Ag2ZnSiS4 in Pc
functional: r2SCAN+rVV10
crystal density: 4.42 g/cm^3
formation energy with respect to competing phases: -12 meV per atom
E_coh per atom: 3.73 eV/atom
experiment: density = 4.366 g/cm³ (monoclinic, calculated from X-ray cell)

Fe8Co7Cu in Pm-3m
functional: DFT-PBEsol
electron-phonon resistivity at 300 K along the direction of highest conductivity: 2.93 μΩ·cm
average phonon-limited current spin polarization: 94 %
abs(mean current spin polarization), e–ph scattering only: 94 %
maximum current spin polarization in any direction (electron–phonon scattering only): 94 %

Ba2 Fe1 Nb3 O12 Rb2 in R3m, #160
functional: r2SCAN+U
formation energy per atom: -2.8 eV/atom

I3 Mo1 in Pmmn, #59
functional: r2SCAN+rVV10 with independent particles and HSE06's gap, at long wavelengths
independent-particle birefringence Δn in the long-wavelength limit: 0.275
long-wavelength refractive index (IPA): 2.45